Calculated properties

GeTe, slab model of the (11-20) surface, ~10 Å thick / PBE0@PBE / electron affinity χ: 3.74 eV
InAs, slab model of the (110) surface, ~11 Å thick / DFT (PBE) / electron affinity χ: 3.97 eV
ordered Cd0.5Zn0.5S in P3m1, (11-20)-oriented surface, film thickness 5.9 Å / HSE03 / VBM depth below vacuum: 6.63 eV
CdPb2Cl6 in P-31m / DFT (PBEsol) (remark: doubtful) / ε(0): 16.3